Ag3O4, (010)-cut slab, t ≈ 9 Å, outermost O atoms replaced with S by DFT (PBEsol) → mean distance to the nearest neighbour 2.066 Å, height between the outermost atoms 8.687 Å, distance from a replaced site to the nearest atom of the rest of the film 2.281 Å
Ag3AsSe4 (Pmn21), (100) surface, 15.9 Å film by r2SCAN meta-GGA → mean distance to the nearest neighbour 2.462 Å, distance between the film's outermost nuclei 15.42 Å, shortest distance between two atoms 2.358 Å
Sc4ZnC2Bi (P-6m2), (11-20) surface plane, film 8.4 angstroms in thickness by r2SCAN meta-GGA → mean distance to the nearest neighbour 2.322 Å, distance between the film's outermost nuclei 7.028 Å, shortest distance between two atoms 2.133 Å
Ba2Cu4Zn5 (C2/m), (0 0 1) surface plane, film 18.7 angstroms in thickness by r2SCAN meta-GGA → mean distance to the nearest neighbour 2.582 Å, distance between the film's outermost nuclei 17.97 Å, shortest distance between two atoms 2.309 Å
CaCuO2 (Cmmm), (1 1 0) surface plane, film 8.1 angstroms in thickness by r2SCAN meta-GGA → mean distance to the nearest neighbour 1.936 Å, distance between the film's outermost nuclei 7.178 Å, shortest distance between two atoms 1.748 Å
LaPdAgSn2 (P4/nmm), (1 0 0) surface plane, film 6.8 angstroms in thickness by r2SCAN meta-GGA → mean distance to the nearest neighbour 2.786 Å, distance between the film's outermost nuclei 5.165 Å, shortest distance between two atoms 2.576 Å
Au5CuBi4, (110) film, about 12 Å thick, with Sb for the outermost Bi by DFT (PBEsol) → mean distance to the nearest neighbour 2.676 Å, height between the outermost atoms 10.46 Å, distance from a replaced site to the nearest atom of the rest of the film 2.677 Å
HfN (P6_3/mmc), (11-20) surface plane, film 7.9 angstroms in thickness by r2SCAN meta-GGA → mean distance to the nearest neighbour 2.143 Å, distance between the film's outermost nuclei 6.274 Å, shortest distance between two atoms 2.080 Å
HfNb2Se6 (C2/m), ultrathin sheet, 2-layer slab by r²SCAN+D3(BJ) → mean distance to the nearest neighbour 2.604 Å, height between the outermost atoms 9.532 Å, mean spacing of the layers 6.210 Å
Nb2Ni7 (C2/m), (0 0 1) surface plane, film 17.6 angstroms in thickness by r2SCAN meta-GGA → mean distance to the nearest neighbour 2.394 Å, distance between the film's outermost nuclei 15.85 Å, shortest distance between two atoms 2.269 Å
TlI3 (Pnma), (0 0 1) surface plane, film 14.4 angstroms in thickness by HSE06 hybrid DFT → mean distance to the nearest neighbour 3.048 Å, distance between the film's outermost nuclei 14.72 Å, shortest distance between two atoms 2.790 Å
ordered Mg0.2Zn0.8Pt (P4/mmm), (1 0 1) surface plane, film 8.5 angstroms in thickness by r2SCAN meta-GGA → mean distance to the nearest neighbour 2.584 Å, distance between the film's outermost nuclei 7.712 Å, shortest distance between two atoms 2.530 Å
W3GeSi5 (I4mm), (110) surface, 9.1 Å film by r2SCAN meta-GGA → mean distance to the nearest neighbour 2.515 Å, distance between the film's outermost nuclei 7.361 Å, shortest distance between two atoms 2.447 Å
Sc2Se3 (P2_1/m), (0 1 0) surface plane, film 9.5 angstroms in thickness by HSE06 hybrid DFT → mean distance to the nearest neighbour 2.560 Å, distance between the film's outermost nuclei 8.582 Å, shortest distance between two atoms 2.457 Å
Sc2InN3 (Cmcm), (001) surface, 4.5 Å film by HSE06 hybrid DFT → mean distance to the nearest neighbour 2.164 Å, distance between the film's outermost nuclei 2.461 Å, shortest distance between two atoms 2.110 Å
HfTiNbN3 (P3m1), (11-20) surface, 6.2 Å film by r2SCAN meta-GGA → mean distance to the nearest neighbour 2.044 Å, distance between the film's outermost nuclei 4.758 Å, shortest distance between two atoms 1.950 Å
PdNiCu2 (R-3m), (11-20) surface plane, film 6.5 angstroms in thickness by DFT (PBEsol) → mean distance to the nearest neighbour 2.432 Å, distance between the film's outermost nuclei 5.418 Å, shortest distance between two atoms 2.296 Å
HfPt2Se3Te3 (Cm), ultrathin sheet, 2-layer slab by r²SCAN+D3(BJ) → mean distance to the nearest neighbour 2.614 Å, height between the outermost atoms 9.596 Å, mean spacing of the layers 6.180 Å
ordered In0.8Ga0.2As (I-4), (1 0 0) surface plane, film 14.2 angstroms in thickness by r2SCAN meta-GGA → mean distance to the nearest neighbour 2.592 Å, distance between the film's outermost nuclei 12.97 Å, shortest distance between two atoms 2.475 Å
K2N2Cl (C2/m), (010) surface, 6.3 Å film by r2SCAN meta-GGA → mean distance to the nearest neighbour 2.183 Å, distance between the film's outermost nuclei 4.519 Å, shortest distance between two atoms 1.145 Å
CaPbO3 (Pnma), (0 0 1) surface plane, film 8.5 angstroms in thickness by HSE06 hybrid DFT → mean distance to the nearest neighbour 2.154 Å, distance between the film's outermost nuclei 7.365 Å, shortest distance between two atoms 2.026 Å
Rh3Cu7 (C2/m), (1 0 0) surface plane, film 12.9 angstroms in thickness by r2SCAN meta-GGA → mean distance to the nearest neighbour 2.523 Å, distance between the film's outermost nuclei 11.44 Å, shortest distance between two atoms 2.480 Å
V4MoIr5 (P4/mmm), (1 1 0) surface plane, film 5.8 angstroms in thickness by r2SCAN meta-GGA → mean distance to the nearest neighbour 2.592 Å, distance between the film's outermost nuclei 3.792 Å, shortest distance between two atoms 2.556 Å
V4Mo (R-3m), (0001) surface, 17.4 Å film by r2SCAN meta-GGA → mean distance to the nearest neighbour 2.515 Å, distance between the film's outermost nuclei 15.93 Å, shortest distance between two atoms 2.340 Å
ScAgTe2 (P-42_1m), (1 0 0) surface plane, film 13.4 angstroms in thickness by HSE06 hybrid DFT → mean distance to the nearest neighbour 2.792 Å, distance between the film's outermost nuclei 13.69 Å, shortest distance between two atoms 2.695 Å
Ti2TaMn (P4/mmm), (1 1 0) surface plane, film 8.4 angstroms in thickness by r2SCAN meta-GGA → mean distance to the nearest neighbour 2.553 Å, distance between the film's outermost nuclei 6.211 Å, shortest distance between two atoms 2.465 Å
anti-CdCl2-type Y2C, (10-11) surface plane, film 9.1 angstroms in thickness by r2SCAN meta-GGA → mean distance to the nearest neighbour 2.401 Å, distance between the film's outermost nuclei 7.636 Å, shortest distance between two atoms 2.347 Å
Fe3Co2Ni (P3m1), (11-20) surface plane, film 3.7 angstroms in thickness by DFT (PBEsol) (remark: not the ground state) → mean distance to the nearest neighbour 2.327 Å, distance between the film's outermost nuclei 2.538 Å, shortest distance between two atoms 2.216 Å
Zn2Al3 (P-3m1), (10-10) surface plane, film 9.7 angstroms in thickness by r2SCAN meta-GGA → mean distance to the nearest neighbour 2.717 Å, distance between the film's outermost nuclei 8.689 Å, shortest distance between two atoms 2.674 Å
RhBi2 (P21/c), (010) surface, 3.4 Å film by r2SCAN meta-GGA → mean distance to the nearest neighbour 2.606 Å, distance between the film's outermost nuclei 2.738 Å, shortest distance between two atoms 2.580 Å
HfNb11 (Cmmm), (010) surface, 13.9 Å film by r2SCAN meta-GGA → mean distance to the nearest neighbour 2.780 Å, distance between the film's outermost nuclei 11.58 Å, shortest distance between two atoms 2.737 Å
MnGa2S4 (R3m), sheet, 1 layer by rev-vdW-DF2 → mean distance to the nearest neighbour 2.317 Å, height between the outermost atoms 9.197 Å, lattice constant a 3.666 Å